| compound | case | method | remark | log10 of the uptake rate on NiSi(010) over that on SiO2 (150 °C) | log10 of the uptake rate on NiSi(010) over that on SiO2 (250 °C) |
|---|---|---|---|---|---|
| bare NiSi(010), in the setting Pnma, whose b is the shortest axis versus amorphous SiO2 with 4.1 OH per nm² | initial uptake of (cyclopentadienyl)tris(dimethylamido)hafnium with no inhibitor, precursor at 10 Pa | transition-state theory on r²SCAN+rVV10 (no better than guessing on published processes) | this method missed its lab check on sticking probabilities; first steps on ideal surfaces, not a film's selectivity; one patch of a glass that a learned potential made; the slab has a lower form; this approach missed its lab check on selectivity; uptake on NiSi(010) may be too high | 0.0 | -0.4 |